When Cs2LiAsO4 (Cmc21) is calculated with r2SCAN, the rms displacement of As along the a axis at 298 K is 0.092 Å, the rms displacement of As along the b axis at 298 K is 0.118 Å, the root-mean-square displacement of arsenic along the c axis at 298 K is 0.104 Å, the rms displacement of O along the a axis at 298 K is 0.127 Å, the rms displacement of O along the b axis at 298 K is 0.153 Å and the root-mean-square displacement of oxygen along the c axis at 298 K is 0.134 Å.

When ZnBeS2 (#26) is calculated with r2SCAN (remark: signs depend on the cell's orientation), the piezoelectric constant e15 is -0.02 C/m², the piezoelectric constant e24 is -0.04 C/m², the piezoelectric constant e31 is -0.06 C/m², the piezoelectric constant e32 is -0.06 C/m² and the piezoelectric constant e33 is -0.01 C/m².

When Rb2PtSe2 (Immm) (at 300 K) is calculated with r2SCAN+rVV10, the lattice component of thermal conductivity (κl) is 2.7 W m-1 K-1, the kL (no isotope scattering) is 2.8 W m-1 K-1, the lattice thermal conductivity at a grain size of 100 nm is 2.0 W m-1 K-1, the lattice thermal diffusivity is 2.0 mm²/s, the heat capacity at constant volume (Cv) is 1.40 MJ/(m³ K) and the heat-capacity-weighted phonon–phonon linewidth in per cent of frequency is 1.8.

We ran HSE06 + spin-orbit coupling on holes in Ba8ZrTi7O24 (#107) and found that its Seebeck coefficient (1e+18 cm⁻³ doping, 600 K) is 712 μV/K, its Seebeck coefficient (1e+19 cm⁻³ doping, 600 K) is 514 μV/K, its Seebeck coefficient (1e+20 cm⁻³ doping, 600 K) is 316 μV/K and its Seebeck coefficient (1e+21 cm⁻³ doping, 600 K) is 126 μV/K.

We ran r2SCAN+rVV10 on Rb3FeS3 (#14) (remark: without LO-TO splitting) and found that its highest phonon wavenumber at q = 0 (without LO–TO splitting) is 361 cm⁻¹.

When electron transport in Li8CeO6 (#148) is calculated with r2SCAN + spin-orbit coupling (remark: The electrons are so heavy that they may hop rather than move in bands, which the calculation assumes), the Seebeck coefficient (1e+18 cm⁻³ doping, 300 K) is -824 μV/K, the Seebeck coefficient (1e+19 cm⁻³ doping, 300 K) is -626 μV/K, the Seebeck coefficient (1e+20 cm⁻³ doping, 300 K) is -427 μV/K and the Seebeck coefficient (1e+21 cm⁻³ doping, 300 K) is -223 μV/K.

When Cs3Ga2F9 (P63/mmc) (at 300 K) is calculated with r2SCAN, the lattice component of thermal conductivity (κl) is 0.91 W m-1 K-1, the kL (no isotope scattering) is 0.91 W m-1 K-1, the lattice thermal conductivity at a grain size of 100 nm is 0.82 W m-1 K-1, the lattice thermal diffusivity is 0.46 mm²/s, the heat capacity at constant volume (Cv) is 2.00 MJ/(m³ K) and the heat-capacity-weighted phonon–phonon linewidth in per cent of frequency is 7.6.

When BaRuIrO6 (#149) (600 K) is calculated with r2SCAN, the median free path ℓ of the phonons that carry heat is 6.8 nm, the median vg (heat carriers) is 2.3 km/s and the median relaxation time of heat-carrying phonons is 3.5 ps.